Calculated properties

According to the study of adsorption in BEEF-vdW (on RPBE's structures), the (001) surface plane of TiAsTe (Immm) (slab: large) has a Bayesian error estimate σ for the adsorption energy of sulfur (BEEF-vdW) of 0.22 eV.

At the the study of adsorption in BEEF-vdW (on RPBE's structures) level, the (111) surface plane of Cu3Pt (Pm-3m) shows a Bayesian error estimate σ for the adsorption energy of sulfur (BEEF-vdW) of 0.21 eV.

According to the study of adsorption in BEEF-vdW (on RPBE's structures), the (20-1) surface plane of Ru2O5 (C2/c) has a Bayesian error estimate σ for the adsorption energy of sulfur (BEEF-vdW) of 0.38 eV.